Within HISS, a substitutional carbon impurity at the oxygen site (CO) in orthorhombic HfO2 (hafnium dioxide) (space group #29) (4-coordinate O site, mean O–Hf bond length 2.18 Å, spin-only moments 1 μB (charge -1) and 0 μB (charge -2)) (remark: such values missed their lab check) is found to have a relaxation energy in charge state -1, from the equilibrium geometry of charge state -2 of 1.12 eV, a S (q = -1, from the q = -2 geometry) of 34, an accepting-mode phonon energy ħΩ for charge state -1, along the -1/-2 configuration coordinate of 28 meV, a relaxation energy in charge state -2, from the equilibrium geometry of charge state -1 of 1.16 eV, a S (q = -2, from the q = -1 geometry) of 34 and an accepting-mode phonon energy ħΩ for charge state -2, along the -1/-2 configuration coordinate of 29 meV.

Within DD-r2SCAN, interstitial H in Cu2O (space group Pn-3m) (net spin 1 μB at charge 0 and 0 μB at charge -1, in a metastable form at charge 0) (remark: such values missed their lab check) is found to have a relaxation energy in charge state -1, from the equilibrium geometry of charge state 0 of 0.25 eV.

Within HSE06, a substitutional hafnium impurity at the yttrium site (HfY) in cubic yttrium(III) oxide (6-fold O-coordinated Y site, mean distance 2.28 Å, total magnetic moment 1 μB for q = 0 and 0 μB for q = -1, metastable configuration for q = -1) (remark: a lower electronic state was found; such values missed their lab check) is found to have a relaxation energy in charge state 0, from the equilibrium geometry of charge state -1 of 0.91 eV, a S (q = 0, from the q = -1 geometry) of 23, an accepting-mode phonon energy ħΩ for charge state 0, along the 0/-1 configuration coordinate of 33 meV, a relaxation energy in charge state -1, from the equilibrium geometry of charge state 0 of 0.69 eV, a S (q = -1, from the q = 0 geometry) of 17 and an accepting-mode phonon energy ħΩ for charge state -1, along the 0/-1 configuration coordinate of 31 meV.

A defect pair of a substitutional tin impurity at the gallium site and a substitutional manganese impurity at the gallium site (SnGa–MnGa) in wurtzite gallium(III) nitride (total magnetic moment 4 μB for q = +1 and 5 μB for q = 0) was studied in HISS (remark: such values missed their lab check), where its relaxation energy in charge state +1, from the equilibrium geometry of charge state 0 equals 0.71 eV, its S (q = +1, from the q = 0 geometry) equals 12, its accepting-mode phonon energy ħΩ for charge state +1, along the +1/0 configuration coordinate equals 54 meV, its relaxation energy in charge state 0, from the equilibrium geometry of charge state +1 equals 0.82 eV, its S (q = 0, from the q = +1 geometry) equals 14 and its accepting-mode phonon energy ħΩ for charge state 0, along the +1/0 configuration coordinate equals 53 meV.